We ran optB88-vdW//rev-vdW-DF2 on an adlayer of MoCp on Si-terminated Mo3Si(110) (supercell area of 2.03 nm²) (remark: not checked against measurements) and found that its mean formation energy per adsorbate (0.5 per nm², against Mo(s), CH4(g) and H2(g)) is 4.25 eV, its mean formation energy per adsorbate (1.0 per nm², against Mo(s), CH4(g) and H2(g)) is 4.28 eV, its mean formation energy per adsorbate (1.5 per nm², against Mo(s), CH4(g) and H2(g)) is 4.31 eV, its mean formation energy per adsorbate (2.0 per nm², against Mo(s), CH4(g) and H2(g)) is 4.31 eV, its mean formation energy per adsorbate (3.0 per nm², against Mo(s), CH4(g) and H2(g)) is 4.58 eV and its mean formation energy per adsorbate (3.4 per nm², against Mo(s), CH4(g) and H2(g)) is 4.74 eV.

When an O atom (bonded to 2 Ga and 2 Zn; 2.70 Å from the defect) at an O vacancy holding two H (charge +2; as one H on metal and a hydroxyl; the missing O was bonded to 2 Ga and 1 Zn; nearest metals Ga at 1.8 Å, Zn at 1.9 Å, Ga at 2.0 Å, Ga at 3.2 Å and Ga at 3.4 Å) in amorphous In-Ga-Zn oxide (In:Ga:Zn = 1:1:4) is calculated with r2SCAN (remark: such values missed their lab check; a learned potential made the glass), the quadrupole coupling C_Q of ¹⁷O is 4.08 MHz and the field-gradient asymmetry η is 0.31.